Within DFT (PBEsol), Bi2O3 in P-421c is found to have a strong-absorption edge at α = 10 × 10⁴ cm⁻¹ of 2.786 eV, a reflectivity at 589 nm of 24.91 %, a real part of the complex refractive index at 589 nm of 2.988, an imaginary part of the refractive index at 589 nm of 0.106, a real part of the complex refractive index at 193 nm of 1.953 and an imaginary part of the refractive index at 193 nm of 1.856. As measured, Bi2O3 (P21/c) has a refractive index of 2.48 (at 580 nm). Al4B3P7 in Imm2 was studied in PET-OMat-S (machine-learned potential), where its bulk elastic modulus equals 106 GPa. Within rev-vdW-DF2, Se in C2/c is found to have a calculated bandgap energy of 0.4 eV. Experimentally, Se (P3121) has a band gap of 1.86 eV. GeSeS in P-4m2 was studied in vdW-DF-cx (remark: doubtful: the cell is unstable against strain in DFT), where its stiffness matrix element C44 equals 13.82 GPa and its Poisson's ratio (Voigt–Reuss–Hill average) equals 0.310. Within HSE06+D3, Xe in Fm-3m is found to have a volume per atom of 72 Å³/atom. CsCdCoH6 in P312 (under 3 GPa pressure) was studied in PBEsol+DMFT, where its largest long-lived d-shell local moment in the paramagnetic state equals 0.000 μB and its instantaneous d-shell moment (maximum over sites) equals 1.184 μB. Hg3Mg5S7Se in P3m1 was studied in DFT-LDA, where its calculated bandgap energy equals 0.6 eV. Within DFT (PBEsol), Hf8In in I4/mmm is found to have a D(E) averaged from about 0.2 eV below to about 0.2 eV above E_F of 1.006 states/eV per atom. Within DFT (r2SCAN), Cu3SbS4 in P-43m (P-42m order) is found to have a lattice parameter along the a axis of 5.373 Å. CuCdHgGaTe4 in I-4 was studied in hybrid DFT (HSE06), where its calculated lowest direct band-gap energy E_dir equals 0.913 eV. Within DFT (r2SCAN), MgNiC2O6 in R-3 (remark: doubtful) is found to have a m_e* of 3.65 m_e. Within hybrid DFT (HSE06), Cd2SnGeSb4 in Ama2 is found to have a calculated bandgap energy of 0.0 eV. Fe13CoIr2 in P4/mmm was studied in hybrid DFT (HSE06), where its volume per atom equals 13 Å³/atom. TiZnBi in I4/mmm was studied in DFT (PBEsol), where its D(E) averaged from about 0.2 eV below to about 0.2 eV above E_F equals 0.652 states/eV per atom. BaIn2O4 in I4/mmm was studied in PBEsol+D3(BJ), where its bulk elastic modulus equals 119 GPa. Within DFT (PBEsol), RhCo2Pt2Al5 in P4/mmm is found to have a volume per atom of 13 Å³/atom.